With HSE06 ΔSCF on r2SCAN+rVV10 geometries, we obtain for a C atom (in C4H11O3Ti; bonded to 2 H, O and C; one of 2 alike) of the adsorbed product of the step O-Ti(OEt)3* + H2O → O-Ti(OH)(OEt)2* + EtOH (earlier: Ti(OEt)4 monomer binds at O-H and loses OEt as EtOH) on anatase TiO2(001) hydroxylated to 4.7 terminal OH groups/nm² (adsorption density 0.78 nm⁻²) (remark: not checked against measurements; the real surface's full reconstruction is left out; the product may have lower forms) a core-level C 1s binding-energy shift (relative to C bonded to 2 H, O and C in gaseous Ti(OEt)4) of -0.29 eV.
With PBEsol ΔSCF on r2SCAN+rVV10 geometries, we obtain for a C atom (bonded to 2 C and 2 Co) of intact adsorbed dicobalt hexacarbonyl tert-butylacetylene on bare (0001)-oriented ruthenium surface (adsorption density 0.63 nm⁻²) (remark: not checked against measurements; partly dissociated, with a bond stretched by over 18%) a core-level C 1s binding-energy shift (relative to C bonded to 2 C and 2 Co in gaseous CCTBA, after adding the adsorbate-free surface's work function) of -1.85 eV.
Calculations on a C atom (in C4H13N2Si; bonded to 3 H and N; one of 4 alike) of the adsorbed product of the step O-H* + SiH(NMe2)3 → O-SiH(NMe2)2* + HNMe2 on hydroxylated (-111) facet of m-HfO2 bearing 2.3 terminal and 2.3 bridging OH groups plus 2.3 adsorbed H2O per nm² (adsorption density 0.76 nm⁻²) with PBEsol ΔSCF on r2SCAN+rVV10 geometries (remark: not checked against measurements; the product may have lower forms) yield a C 1s binding energy shift with respect to C bound to 3 H and one N in gaseous tris(dimethylamino)silane of -0.90 eV.
Calculations on a C atom (bonded to 2 H and 2 C; one of 2 alike) of intact adsorbed BuSH on bare NiSi (010) substrate (Pnma axes, b < a, c) (adsorption density 0.89 nm⁻²) with RPBE ΔSCF on r2SCAN+rVV10 geometries (remark: not checked against measurements; the thin slab distorts; the surface is metastable, as it has a lower form; at best metastable, as a reacted form is lower; the hole is probably overscreened in this small cell) yield a core-level C 1s binding-energy shift (relative to C bonded to 2 H and 2 C in gaseous BuSH, the lower in binding energy of 2 such, after adding the adsorbate-free surface's work function) of -0.98 eV.
Calculations on a C atom (bonded to 3 H and N; one of 8 alike) of intact adsorbed Hf(NMe2)4 on AlN(10-10), with one F on each top Al and one H on each top N (coverage 1.08 per nm²) with HSE06 ΔSCF on r2SCAN+rVV10 geometries (remark: not checked against measurements) yield a core-level shift of C 1s, referenced to C bonded to 3 H and N in isolated Hf(NMe2)4, mean of 8 such atoms of 0.46 eV.
With r2SCAN ΔSCF on r2SCAN+rVV10 geometries, we obtain for a C atom (bonded to H, O and 2 C; one of 4 alike) of intact adsorbed Ti(OiPr)4 on β-Si3N4(0001) with 6.0 NH2 and 6.0 NH per nm² (coverage 0.67 per nm²) (remark: not checked against measurements) a core-level C 1s binding-energy shift (relative to C bonded to H, O and 2 C in gaseous Ti(OiPr)4) of -1.33 eV and an initial-state part of the C 1s shift (relative to C bonded to H, O and 2 C in gaseous Ti(OiPr)4) of -0.49 eV.
With HSE06 ΔSCF on r2SCAN+rVV10 geometries, we obtain for a C atom (bonded to H and 2 C; one of 4 alike) of intact adsorbed MgCp2 on bare, unpassivated (-111) surface of the monoclinic polymorph of ZrO2 (adsorption density 0.75 nm⁻²) (remark: not checked against measurements; partly dissociated, with a bond stretched by over 18%) a C 1s binding energy shift relative to C bonded to H, 2 C and Mg in gas-phase MgCp2 of -0.89 eV.
With r2SCAN ΔSCF on r2SCAN+rVV10 geometries, we obtain for a C atom (bonded to 2 H, C and S) of intact adsorbed BuSH on bare (0001)-oriented cobalt surface (adsorption density 1.19 nm⁻²) (remark: not checked against measurements; at best metastable, as a reacted form is lower) a core-level C 1s binding-energy shift (relative to C bonded to 2 H, C and S in gaseous BuSH, after adding the adsorbate-free surface's work function) of -1.19 eV, an initial-state part of the C 1s shift (relative to C bonded to 2 H, C and S in gaseous BuSH, after adding the adsorbate-free surface's work function) of 1.54 eV and a final-state (screening) part of the C 1s shift (relative to C bonded to 2 H, C and S in gaseous BuSH, after adding the adsorbate-free surface's work function) of -2.73 eV.